DFT results

Hg4SrBi2 in R-3m by r²SCAN → theoretical E_gap 0.00 eV
Ni2SnTe2, nanosheet, double layer, interlayer rotation 180°, Te at the Ni top site by DFT-LDA → D(E) averaged from about 0.2 eV below to about 0.2 eV above EF 0.565 states/eV per atom, interlayer binding energy of the bilayer 0.445 J m⁻²
PbAt2, nanosheet, bilayer, 0° twist, At over deeper-lying At by r²SCAN+rVV10 → theoretical E_gap 2.18 eV
Mg2Y3Zn in P-3m1 by HSE (remark: doubtful: it includes the strain energy of another functional's geometry) → formation energy from the elements -0.21 eV/atom
CdRu2P in Cmcm by DFT-LDA → theoretical E_gap 0.00 eV
Sr2Ag2AsBi in P3m1 by PET-MAD-S 1.6 (machine-learned potential) → formation energy from the elements -0.79 eV/atom
SrCaAg2AsP in P-3m1, superlattice, 2/2 stacking by HSE → average volume per atom 23.0 Å³/atom
In2Ga2P2AsSb in C2, superlattice, 3/3 stacking by r²SCAN → formation energy from the elements -0.33 eV/atom
LuHfMnNi2 in Pmmm, superlattice, 1/1 stacking by r²SCAN → calculated density 10.52 g/cc, average nearest-neighbor distance ⟨dNN⟩ 2.537 Å, lattice constant a 4.094 Å, cell length b 5.276 Å, cell parameter along the c axis 7.683 Å, mean interatomic distance between hafnium and its 15 nearest neighbouring atoms 3.043 Å
Na2SrS2 in P-3m1 by r²SCAN → average volume per atom 24.6 Å³/atom
Ta3Nb3GaPt in R-3, superlattice, 2/2 stacking by PET-OMAD-S (machine-learned potential) → bulk modulus K 184 GPa
CrCoSi in P63/mmc by WC → net magnetization 0.56 Bohr magnetons per atom